DFT results

The band of the O-H stretch of weakly hydrogen-bonded OH bonded to Si (one mode per cell) at the reacting site after the step O-H* + O-MoOCl3* → (O)2MoOCl2* + HCl (earlier: MoOCl4 binds at O-H and loses Cl as HCl) on amorphous SiO2 with 4.1 OH per nm² (1.5 nm² cell) was studied in GGA-PBEsol (remark: one small patch, and a learned potential made the glass; another conformer than in r2SCAN+rVV10; the product may have lower forms), where its mean length of the stretching bonds equals 0.993 Å.